Computed values

bare a-InGaZnO4, Al atom (bonded to 2 C and Cl, and to O of the surface) of intact adsorbed AlMe2Cl, coverage 0.86 per nm²
functional: r²SCAN on r²SCAN+rVV10 geometries
remark: one small patch, and a learned potential made the glass; at best metastable, as a reacted form is lower
net Bader charge of the aluminum atom in the ground state: 2.32 e
Bader charge of Al with the core hole (hole charge included): 2.44 e
change in adsorbate Bader electron population from the ground state to the core-hole state (overestimates electron transfer): 0.20